Computed values

Calculations on Nb on Ag's site at the intrinsic stacking fault on (111) in Ag in Fm-3m with r²SCAN yield a niobium Bader net charge at the nearest site to the fault plane of 1.08 e, a nearest-neighbour distance of Nb at the site closest to the fault plane of 2.909 Å, a Q_Bader(Nb), far from the fault of 1.08 e, a dNN(Nb) far from the fault of 2.908 Å and a relaxation volume far from the fault of 1.7 Å3.
With r²SCAN, we obtain for an In atom (bonded to 5 O; to 4 O without the defect; 3.17 Å from the defect) at an O vacancy (charge +2; the missing O was bonded to 2 In and 1 Zn; nearest metals In at 2.1 Å, Zn at 2.4 Å, In at 3.0 Å, Zn at 3.0 Å and In at 3.2 Å) in amorphous In-Zn mixed oxide with a molar In-to-Zn ratio of 2:1 (remark: such values missed their lab check, which had only other elements; a learned potential made the glass; includes a lasting rearrangement of the glass) a C_Q(¹¹⁵In) of -281 MHz and an electric field gradient asymmetry parameter of 0.82.
Calculations on a Ru atom (in a molecule with no bond to the surface; bonded to 8 C) of intact adsorbed RuCpEt(CO)2 on α-cristobalite SiO2(101) surface with 4.9 single silanol groups per nm² (coverage 0.61 × 10¹⁴ cm⁻²) with r2SCAN on r2SCAN+rVV10 geometries yield a net Bader charge of the ruthenium atom in the ground state of 0.72 e, a Bader atomic charge q(Ru) in the core-hole final state, hole charge counted of 0.38 e and a Bader electron gain ΔN of the adsorbate in response to core ionization (overestimates the transferred charge) of 0.06.
Calculations on an O vacancy with added H near the interface of SiO2 on the polar faces of GaN (5.8 Å into the amorphous SiO2 from interface 1, the Ga face, (0001), of GaN against SiO2) with HSE (remark: one site in one model; shallow levels aren't counted; the passivant doesn't stay bonded at the defect; the defect moves or rebonds away from this site) yield a thermodynamically stable charge state for EF at the GaN valence band maximum of 3 e and a q (EF at GaN CBM) of -1 e.
Calculations on a Si-on-La substitution (SiLa) in A-type La2O3 (spin-polarized, total moment 0 μB at charge state +1 and 1 μB at charge state 0) with HISS + one-dimensional multiphonon theory with HSE06 coupling (remark: one charge is never the lowest (negative U); depends on the cell's size; from an extrapolated curve; such values missed their lab check badly, and real capture can be far faster) yield a direct multiphonon electron capture cross-section at 300 K, charge state +1 of 1.3e-14 cm².
With r2SCAN+rVV10, we obtain for the band of the C-C stretch of CH bonded to two C and Ir (mixed with the bend of CH bonded to two C and Ir; the highest in wavenumber of 3 such; one mode per cell) at the reacting site after the step RuCp2 → Ru(C5H5)* + C5H5* on pristine Ir(111) slab (supercell cross-section 1.0 nm²) (remark: such values missed their lab check in r2SCAN+rVV10; the product may have lower forms) a ν̃_harm of 1314 cm-1.
Calculations on the elementary step Ti(N(CH3)2)Cl2* → TiCl2* + N(CH3)2* over Si–Ti-terminated Ti5Si3(0001) with optB88-vdW//rev-vdW-DF2 (remark: the same calculation in rev-vdW-DF2 missed its lab check; the program warned about an electronic state) yield an activation barrier relative to the adsorbed reactant of 0.60 eV.
Calculations on one N2 molecule in a-SiO_x with x = 1.75 (simulation cell: Si40O70) (at one cell's bottleneck, in a ring of 7 Si and 6 O atoms, centred 2.38 Å from the nearest atom of the undisturbed glass, closest contact N to O 2.63 Å) with rev-vdW-DF2 on r2SCAN+rVV10 geometries (remark: not checked against measurements; the glass is a bond-switching model) yield an overall permeation barrier along the optimal minimum-energy path (MEP) through the glass, referenced to the isolated gas species of 0.55 eV and an energy barrier for diffusion along the easiest path through the glass (highest point minus lowest-energy site) of 0.82 eV.
Calculations on the etch step (*Ge)Si(OH)3 + HF(g) → *GeH + SiF(OH)3(g) (HF breaking the last Si-Ge back bond) on Ge(111), with one H on each top Ge atom (1.25 nm² cell) with r2SCAN+rVV10 (remark: its k-points omit Γ, so the gap may be too wide) yield a bottom of the slab's unoccupied states relative to vacuum at the end of the step, with any evolved gas removed of -3.20 eV.
With r2SCAN on r2SCAN+rVV10 geometries, we obtain for an O atom (bonded to Si and Ge of the surface) of reacted RuO4 (split into O2Ru (on Ge and Si), O (on Si) and O (on Ge and Si)) on Si0.5Ge0.5(100) with OH and H coadsorbed at the Si and Ge sites, respectively, of every dimer, on alternate sides of the row (coverage 0.82 × 10¹⁴ cm⁻²) (remark: one random arrangement of the alloy; other products may be lower) a net Bader charge of the oxygen atom in the ground state of -1.46 e, a Bader atomic charge q(O) in the core-hole final state, hole charge counted of -0.88 e and a Bader electron gain ΔN of the adsorbate in response to core ionization (overestimates the transferred charge) of 0.39.
With a mean-field microkinetic model on optB88-vdW//rev-vdW-DF2 (worse than guessing on published processes), we obtain for RhAl-on-RhAl(110) ALD (thermal, Al/Rh-terminated starting surface, [RhCl(CO)2]2 → AlCl3 → H2) (doses: 10 Pa for 2 s then 100 Pa for 10 s then 100 Pa for 10 s, with 5 s purges) (remark: this model missed its lab check; growth from the precursor alone may be false; the model has no sink for the precursor's carbon, so any that stays limits growth; self-limited growth, off the film's composition) a net Al growth per cycle at 200 °C of 0.018 atoms/nm².
With ωB97M-V/SMD//B3LYP-D4, we obtain for the aqueous cleavage of the Si-O bond of Si(OH)2F-OSi(OH)3 (a cluster model of SiO2) by H3PO4 (no further explicit waters, etchant at 1 mol/L, an alternative to the lowest path found, associative path) (remark: this method missed its lab check) a Gibbs free energy barrier at 25 °C (largest rise from the reactants or any preceding minimum) of 67.1 kJ mol⁻¹.
Calculations on a S-on-O substitution (SO) in beta-Ga2O3 in C2/m, #12 (O site, CN = 3 (Ga), d_avg = 1.91 Å, M = 0 μB (q = +2), 1 μB (q = +1)) with HSE (remark: a lower electronic state was found; one charge is never the lowest (negative U); one vibration describes it poorly; such values missed their lab check) yield a SHR in charge state +2, from the geometry of charge state +1 of 42, an effective mode energy in charge state +2, one-dimensional +2/+1 configuration coordinate of 63 meV and an effective mode energy in charge state +1, one-dimensional +2/+1 configuration coordinate of 32 meV.
Calculations on a surface O atom (bonded to H and 2 Al, and to Al of the adsorbate; donating 2 H bonds to O; level with the adsorbate-free surface's top heavy atom) beside the adsorbed product of the step O-AlMe(OiPr)* + H2O2 → O-Al(OMe)(OiPr)* + H2O (earlier: AlMe2(OiPr) monomer binds at O-H and loses Me as CH4) on (0001)-oriented α-Al2O3 with its surface hydroxylated to 15.3 bridging OH per nm² (coverage 0.73 × 10¹⁴ cm⁻²) with r2SCAN on r2SCAN+rVV10 geometries (remark: the product may have lower forms) yield a net Bader charge of the oxygen atom in the ground state of -1.54 e and a Bader atomic charge q(O) in the core-hole final state, hole charge counted of -1.10 e.
With HSE06-D3//r2SCAN+rVV10, we obtain for SiH2Cl2 adsorbed at the bare (001) facet of anatase-phase TiO2 (adsorbed as the whole molecule, 0.78 per square nanometre) (remark: not checked against measurements; partly dissociated, with a bond stretched by over 18%; the real surface's reconstruction is left out; the surface is metastable, as it has a lower form; at best metastable, as a reacted form is lower in r2SCAN+rVV10) an adsorbate binding energy Eb (more negative = stronger binding) of -2.21 eV.
With r2SCAN+rVV10, we obtain for the previously adsorbate-free (110) face of GaAs loaded with 0.7 HCl per square nanometer (1.35 nm^2 surface supercell) (remark: this method missed its lab check on level shifts) a vacuum level shift relative to the unmodified surface, referenced to the electrostatic potential deep in the slab of 0.24 eV.
With r²SCAN, we obtain for the vacancy–Sc complex (VAl–ScAl) in 2H-AlN (total spin moment of 2 μB in the +1 charge state and 3 μB in the 0 charge state, with a metastable structure in the 0 charge state) (remark: the spin is unsure; may be a broken-symmetry spin state; the pair isn't bound at some charges; this method missed its lab check) a charge-state transition level (+1/0) referenced to the VBM of 0.29 eV and a charge-state transition level (+1/0) under the CBM of 4.62 eV.
With r2SCAN+rVV10 on rescaled r2SCAN geometries, we obtain for F at a vacancy trap on the N sublattice of Nb2N in P-31m, #162 (energetically most favorable N site, F adjacent to 6 Nb) (remark: not checked against measurements) a vacancy trapping energy of interstitial fluorine neglecting zero-point energy (positive when trapping is favorable) of 0.98 eV and a zero-point-corrected vacancy binding energy E_bind of interstitial F (ZPE from r2SCAN, positive when binding is favorable) of 1.02 eV.
With HISS, we obtain for an Au-on-Ga substitution (AuGa) in CuAu-I ordered GaInAs2 (spin-polarized, total moment 0 μB at charge state 0 and 1 μB at charge state -1) (remark: the spin is unsure) a mass-weighted atomic displacement between the relaxed 0 and -1 charge states of 2.09 amu^½ Å and a largest atomic displacement between the 0 and -1 charge states of 0.07 Å.
With PBE0-D3(BJ)//ωB97X-D3(BJ), we obtain for the gas-phase dissociative ionization e⁻ + IrCp(vtms)(CO) → IrCp(CO) + SiMe3(vinyl)⁺ + 2 e⁻ (vtms: vinyltrimethylsilane) (remark: not checked against measurements; a ground state's spin is unsure) a thermodynamic threshold (T = 0 K) of 11.71 eV.
Calculations on the reaction of BCl2OCH3 with CH3OH to form BCl(OCH3)2 and HCl in the gas phase with PW6B95-D3(BJ)//ωB97X-D3(BJ) (remark: the same calculation in ωB97M-V missed its lab check on activation energies) yield a 298 K activation enthalpy for the singlet channel measured from the separated-reactant asymptote of 24.3 kJ mol⁻¹.
Calculations on Te-doped BP (F-43m, 6.25% of P sites substituted, 2.7×10²¹ cm⁻³) (periodically repeated neutral dopants, lattice constants fixed at the undoped r2SCAN values, no SOC) with HSE06 on r2SCAN geometries (remark: not checked against measurements) yield an EF − EC (rigid-band approximation, undoped host at the same electron concentration) of 0.476 eV and a density of states at the Fermi energy for a rigid-band model of the pristine host with equal electron density of 9.5e+21 per eV per cm³.
With r2SCAN+rVV10//rev-vdW-DF2, we obtain for ZnCl on Zn-precovered Ru(0001) (15.7 Zn/nm²) (cell cross-section 1.02 nm^2) (remark: the same calculation in rev-vdW-DF2 missed its lab check on clean surfaces) a formation energy referenced to solid Zn and gas-phase HCl and H2 of -0.94 eV.
Calculations on the band of the C-C stretch of CH bonded to two C and Rh (mixed with the skeletal bend at Rh bonded to two C and 9 Rh; the 2nd highest in wavenumber of 3 such; one mode per cell) at the reacting site after the step RuCp2 → Ru(C5H5)* + C5H5* on pristine Rh(111) slab (supercell cross-section 1.0 nm²) with GGA-PBEsol (remark: the product may have lower forms) yield a mean length of the bonds involved in the stretch of 1.471 Å.